gadolinium titanium niobate (GdTiNbO6) in Pna2_1, #33 by DFT-HSE06 → theoretical electronic band gap 5.1 eV
gadolinium copper tantalum oxide (Gd7Cu16TaO32) in C2, #5 by DFT-HSE06 → theoretical electronic band gap 1.3 eV
zinc dichloride (ZnCl2) in P-3m1, #164 by DFT-HSE06 → theoretical electronic band gap 5.8 eV
Cu2BeSiO4 in I-42m by r²SCAN+rVV10 → theoretical electronic band gap 1.0 eV
MgZnSe2 in Pmn21 by r²SCAN+rVV10 → theoretical electronic band gap 2.5 eV
cesium tin selenide (Cs4SnSe4) in Pnma, #62 by DFT-HSE06 → theoretical electronic band gap 2.7 eV
MnTaTe in F-43m by DFT-HSE06 → theoretical electronic band gap 1.0 eV
barium tin oxide (BaSn2O5) in P-1, #2 by DFT-HSE06 → theoretical electronic band gap 4.3 eV
W7ReSi4 in C2 by DFT-r2SCAN → theoretical electronic band gap 0.0 eV
BaCd17Zn18Se36 in I-42m by HSEsol → theoretical electronic band gap 1.8 eV
MgBeSi2O3N2 in P6_3/mmc, #194 by DFT-r2SCAN → theoretical electronic band gap 4.8 eV
RbUN2F in P4/mmm, #123 by DFT-r2SCAN → theoretical electronic band gap 0.4 eV
potassium thallium indium selenide (KTl5In6Se12) in P4/nbm, #125 by DFT-HSE06 → theoretical electronic band gap 1.3 eV
magnesium cadmium telluride (Mg4CdTe5) in I-4, #82 by DD-r²SCANH with spin-orbit coupling → theoretical electronic band gap 3.3 eV
Ni16CrSi7O32 in P-43m, #215 by r²SCAN+U → theoretical electronic band gap 2.4 eV
NdYZn2As2O2 in R3m, #160 by DFT-r2SCAN (remark: 4f levels left out) → theoretical electronic band gap 1.1 eV
Bi2TeO6 in Cmce, #64 by DFT-HSE06 → theoretical electronic band gap 2.8 eV
RuOsSi2 in Fm-3m by DFT-r2SCAN → theoretical electronic band gap 0.0 eV
zinc hexafluorogermanate (ZnGeF6) in R-3, #148 by DFT-HSE06 → theoretical electronic band gap 7.3 eV
cesium potassium vanadium selenide (CsK2VSe4) in Pnma, #62 by DD-r²SCANH with spin-orbit coupling → theoretical electronic band gap 2.8 eV
chromium selenide (Cr8Se13) in C2/m, #12 by DFT-r2SCAN → theoretical electronic band gap 0.0 eV
barium tellurate (BaTeO4) in Pbcn, #60 by DFT-HSE06 → theoretical electronic band gap 4.3 eV
Rb5Ba3WSb3O16 in P1, #1 by DFT-HSE06 → theoretical electronic band gap 4.8 eV
LiBiSc2Mo6O24 in P2_1, #4 by DFT-HSE06 → theoretical electronic band gap 2.5 eV